Calculated properties

one adsorbed Cu atom at an A-type step (square microfacet) of Cu(111) with an alternating Cu–Ru step edge by transition-state theory on PBEsol (remark: the same calculation in r2SCAN+rVV10 missed its lab check on barriers; the added element's arrangement is assumed) -> rate per path of hopping on the terrace (25 °C) 5e+10 s⁻¹